DFT results

Calculations on MgSnS3 (R-3) with r²SCAN+rVV10 yield a calculated min. direct gap of 2.043 eV.
With HSE06, we obtain for YVS4 (I4_1/a) a calculated min. direct gap of 1.355 eV and a hole effective mass m_h* harmonically averaged over directions of 1.514 mₑ.
Calculations on Zn3AsCl3 (Pm) with revTPSS yield a calculated min. direct gap of 1.325 eV.
With PBEsol, we obtain for LiNbRhIn (F-43m) a calculated min. direct gap of 0.996 eV.
With HSE06, we obtain for NaCuGa2Te4 (I-42m) a calculated min. direct gap of 0.713 eV.
As measured, unstrained Cu2ZnSiTe4 (tetragonal, I-42m) has a band gap of 1.47 eV. Calculations on stannite Cu2ZnSiTe4 ((001) plane strained biaxially by +2.4%) with M06-HF yield a calculated min. direct gap of 5.782 eV.
Calculations on Zn3CdSi4As6Sb2 (P1) with PBEsol yield a calculated min. direct gap of 0.539 eV.
With WC, we obtain for Sn3PtS7Te (R3m) (+3% strain applied along the [0001] axis) a calculated min. direct gap of 0.533 eV.
With r2SCAN, we obtain for Li3NbS2Se2 (Cmm2) ((100) plane strained biaxially by +1.6%) a calculated min. direct gap of 3.064 eV.
Calculations on Li2CdSiS2Se2 (Cc) ((001) plane strained biaxially by -0.75%) with HSE06 yield a calculated min. direct gap of 3.114 eV.
With HSE06, we obtain for Ga2STe2 (Imm2) a calculated min. direct gap of 2.425 eV and a hole effective mass m_h* harmonically averaged over directions of 0.394 mₑ.
Calculations on 4H-Ge (P6_3/mmc) (+2% strain applied along the [0001] axis) with HSEsol yield a calculated min. direct gap of 0.483 eV.